Compound	Space group	System	Functional	Remark	Result
monoclinic zirconium oxide	-	pair made of Ga incorporated on the Zr sublattice and N incorporated on the O sublattice, charge +1, spin 1/2, on the O site with 3 Zr at a mean 2.09 Å, about C1 symmetry, nucleus: O with 3 Zr at 2.11 to 2.22 Å, 2.73 Å from the atom with the most spin	r2SCAN on HSE06 geometries	this charge is never the stable one; in a test radical the isotropic part was over 25% off the all-electron value	¹⁷O A_iso -6.70 MHz; axial component of the ¹⁷O hyperfine tensor, (A∥ − A_iso)/2 -4.34 MHz
α-quartz silicon dioxide	P3_221	pair made of Zr incorporated on the Si sublattice and an interstitial K atom, charge 0, spin 1/2, about C1 symmetry, nucleus: O with 2 Si at 1.62 Å, 3.31 Å from the atom with the most spin	HSE06	this charge is never the stable one	¹⁷O A_iso -15.9 MHz; axial component of the ¹⁷O hyperfine tensor, (A∥ − A_iso)/2 -0.77 MHz; ¹⁷O nuclear quadrupole coupling e²Qq/h -5.35 MHz; EFG asymmetry parameter η 0.25; spin density integrated over the atom's Voronoi cell 0.016 electrons; s-orbital spin population in the atom's PAW sphere 0.002 electrons
anatase titania	-	Ni incorporated on the Ti sublattice, charge +2, spin 1, about C2 symmetry, nucleus: O with 3 Ti at 1.92 to 1.99 Å, 2.75 Å from the atom with the most spin, mean of 2 alike	HSE06	a lower, rearranged state exists	¹⁷O A_iso -3.54 MHz; axial component of the ¹⁷O hyperfine tensor, (A∥ − A_iso)/2 -2.94 MHz; ¹⁷O nuclear quadrupole coupling e²Qq/h -1.23 MHz; EFG asymmetry parameter η 0.77; spin density integrated over the atom's Voronoi cell 0.032 electrons; s-orbital spin population in the atom's PAW sphere 0.001 electrons
ferroelectric orthorhombic hafnium dioxide	-	pair made of C incorporated on the O sublattice and La incorporated on the Hf sublattice, charge 0, spin 1/2, on the O site with 4 Hf at a mean 2.18 Å, about C1 symmetry, nucleus: O with 3 Hf at 2.01 to 2.22 Å, 2.81 Å from the atom with the most spin	DD-PBE0 on HSE06 geometries	the electron may be partly the host's own	¹⁷O A_iso -7.58 MHz; axial component of the ¹⁷O hyperfine tensor, (A∥ − A_iso)/2 -3.83 MHz; ¹⁷O nuclear quadrupole coupling e²Qq/h 1.85 MHz; spin density integrated over the atom's Voronoi cell 0.028 electrons
zincite (zinc(II) oxide)	-	Ir incorporated on the Zn sublattice, charge +2, spin 1/2, about Cs symmetry, nucleus: O with 4 Zn at 1.94 to 1.98 Å, 5.05 Å from the atom with the most spin, mean of 2 alike	PBEsol on HSE06 geometries	sensitive to the k-mesh; rough, as it's sensitive to the k-mesh	¹⁷O A_iso -13.1 MHz; axial component of the ¹⁷O hyperfine tensor, (A∥ − A_iso)/2 -1.05 MHz
θ-Al2O3	C2/m	Ga on Al's site next to Mg on Al's site, charge 0, spin 1/2, on the Al site with 4 O at a mean 1.77 Å and the Al site with 6 O at a mean 1.93 Å, about C1 symmetry, nucleus: O with 3 Al at 1.76 to 1.90 Å, 2.92 Å from the atom with the most spin	PBEsol on HSE06 geometries	HSE06, which gave the structure, may spread the hole too far	¹⁷O A_iso -5.11 MHz; axial component of the ¹⁷O hyperfine tensor, (A∥ − A_iso)/2 -8.92 MHz; ¹⁷O nuclear quadrupole coupling e²Qq/h 1.90 MHz; spin density integrated over the atom's Voronoi cell 0.056 electrons
zircon (ZrSiO4)	-	pair made of P incorporated on the Si sublattice and P incorporated on the Si sublattice, charge +1, spin 1/2, about Cs symmetry, nucleus: O with 1 Si at 1.61 Å and 2 Zr at 2.18 to 2.21 Å, 2.18 Å from the atom with the most spin	HSE06	this charge is never the stable one	¹⁷O A_iso 6.44 MHz; axial component of the ¹⁷O hyperfine tensor, (A∥ − A_iso)/2 -2.04 MHz; spin density integrated over the atom's Voronoi cell 0.041 electrons; s-orbital spin population in the atom's PAW sphere -0.001 electrons; p contribution to the site's PAW-sphere spin magnetisation 0.002 electrons
α-quartz GeO2	P3121	Al on Ge's site next to Al on Ge's site, charge -1, spin 1/2, about C1 symmetry, nucleus: O with 1 Ge at 1.71 Å and 1 Al at 1.73 Å, 2.73 Å from the atom with the most spin	PBEsol on HSE06 geometries	-	¹⁷O A_iso -6.34 MHz; axial component of the ¹⁷O hyperfine tensor, (A∥ − A_iso)/2 -17.2 MHz; ¹⁷O nuclear quadrupole coupling e²Qq/h -5.37 MHz; spin density integrated over the atom's Voronoi cell 0.111 electrons
β-Ga2O3	C2/m	Mg on Ga's site next to S on O's site, charge 0, spin 1/2, on the O site with 3 Ga at a mean 1.91 Å and the Ga site with 6 O at a mean 2.00 Å, about C1 symmetry, nucleus: O with 3 Ga at 1.88 to 2.04 Å, 2.49 Å from the atom with the most spin	PBEsol on HSE06 geometries	this charge is never the stable one	¹⁷O A_iso -69.0 MHz; axial component of the ¹⁷O hyperfine tensor, (A∥ − A_iso)/2 -41.2 MHz; ¹⁷O nuclear quadrupole coupling e²Qq/h 3.46 MHz; spin density integrated over the atom's Voronoi cell 0.263 electrons
hexagonal La2O3	P-3m1	Fe on La's site, charge 0, spin 5/2, about C3v symmetry, nucleus: O with 1 Fe at 1.90 Å and 3 La at 2.51 to 2.59 Å, 1.9 Å from the atom with the most spin, mean of 3 alike	HSE06	-	¹⁷O A_iso -9.61 MHz; axial component of the ¹⁷O hyperfine tensor, (A∥ − A_iso)/2 -1.23 MHz; ¹⁷O nuclear quadrupole coupling e²Qq/h -1.70 MHz; EFG asymmetry parameter η 0.46; spin density integrated over the atom's Voronoi cell 0.189 electrons; s-orbital spin population in the atom's PAW sphere 0.006 electrons
c-indium sesquioxide	-	pair made of Ge incorporated on the In sublattice and Mg incorporated on the In sublattice, charge +1, spin 1/2, on the In site with 6 O at a mean 2.18 Å and the In site with 6 O at a mean 2.19 Å, about C1 symmetry, nucleus: O with 1 Mg at 2.12 Å and 2 In at 2.29 to 2.32 Å, with the most spin	PBEsol on HSE06 geometries	a lower, rearranged state exists	¹⁷O A_iso -27.1 MHz; axial component of the ¹⁷O hyperfine tensor, (A∥ − A_iso)/2 -80.8 MHz; ¹⁷O nuclear quadrupole coupling e²Qq/h -8.54 MHz; spin density integrated over the atom's Voronoi cell 0.552 electrons
cassiterite (stannic oxide)	-	Tc incorporated on the Sn sublattice, charge +1, spin 1, about C2h symmetry, nucleus: O with 1 Tc at 1.95 Å and 2 Sn at 2.14 Å, 1.95 Å from the atom with the most spin, mean of 2 alike	PBEsol on HSE06 geometries	-	¹⁷O A_iso 2.14 MHz; axial component of the ¹⁷O hyperfine tensor, (A∥ − A_iso)/2 -2.61 MHz; ¹⁷O nuclear quadrupole coupling e²Qq/h 3.25 MHz; spin density integrated over the atom's Voronoi cell 0.015 electrons
ordered Hf0.5Zr0.5O2	Pc	pair made of Sc incorporated on the Hf sublattice and Y incorporated on the Hf sublattice, polar orthorhombic phase, Hf and Zr in alternate (001) planes, charge -1, spin 1/2, about C1 symmetry, nucleus: O with 2 Hf at 2.05 to 2.13 Å and 1 Zr at 2.17 Å, 4.96 Å from the atom with the most spin	PBEsol on HSE06 geometries	this charge is never the stable one	¹⁷O A_iso -3.45 MHz; axial component of the ¹⁷O hyperfine tensor, (A∥ − A_iso)/2 -8.03 MHz; ¹⁷O nuclear quadrupole coupling e²Qq/h 0.77 MHz; spin density integrated over the atom's Voronoi cell 0.051 electrons
hafnium orthosilicate	I4_1/amd	pair made of P incorporated on the Si sublattice and a Si antisite on the Hf site, charge 0, spin 1/2, about C1 symmetry, nucleus: O with 1 Si at 1.59 Å and 1 Hf at 2.07 Å, 2.33 Å from the atom with the most spin	DD-PBE0 on HSE06 geometries	-	¹⁷O A_iso -21.3 MHz; axial component of the ¹⁷O hyperfine tensor, (A∥ − A_iso)/2 -4.75 MHz; ¹⁷O nuclear quadrupole coupling e²Qq/h -2.85 MHz; spin density integrated over the atom's Voronoi cell 0.032 electrons
indium gallium zinc oxide	P2/m	pair made of N incorporated on the O sublattice and N incorporated on the O sublattice, Ga and Zn ordered in rows, charge +1, spin 1/2, on the O site with 2 Ga and 2 Zn at a mean 1.99 Å and the O site with 2 Ga and 2 Zn at a mean 1.99 Å, about C2h symmetry, nucleus: O with 1 Zn at 2.01 Å and 3 In at 2.17 to 2.20 Å, 3.44 Å from the atom with the most spin, mean of 4 alike	PBEsol on HSE06 geometries	-	¹⁷O A_iso -2.68 MHz; axial component of the ¹⁷O hyperfine tensor, (A∥ − A_iso)/2 -1.02 MHz; ¹⁷O nuclear quadrupole coupling e²Qq/h -1.13 MHz; spin density integrated over the atom's Voronoi cell 0.006 electrons
magnesia	Fm-3m	Hf incorporated on the Mg sublattice, charge +1, spin 1/2, about D4h symmetry, nucleus: O with 5 Mg at 2.07 to 2.14 Å and 1 Hf at 2.17 Å, 2.17 Å from the atom with the most spin, mean of 4 alike	DD-PBE0 on HSE06 geometries	-	¹⁷O A_iso -0.80 MHz; axial component of the ¹⁷O hyperfine tensor, (A∥ − A_iso)/2 -7.27 MHz; ¹⁷O nuclear quadrupole coupling e²Qq/h 0.94 MHz; spin density integrated over the atom's Voronoi cell 0.064 electrons